substitutional As on one Si site 5.6 Å below the Si-terminated ZrSi2(021) surface, lattice parameters c < a < b; rev-vdW-DF2 (remark: this method missed its lab check on pure metals); E_subst for As replacing Si, with μ(As) = E(AsH3, gas) − (3/2)E(H2, gas) and μ(Si) = E(solid Si) per atom -0.76 eV
substitutional Br on a top-layer Si site of the Si/Ti-terminated C54 TiSi2(131) surface, lattice parameters a < b < c, Br moves off the lattice site on relaxation; rev-vdW-DF2 (remark: this method missed its lab check on pure metals); Br_Si defect formation energy with chemical potentials fixed by gas-phase HBr minus ½ H2 for Br and the elemental solid for Si -1.73 eV; segregation energy relative to the equivalent site 4.6 Å below the surface (negative if this site is favored) -3.36 eV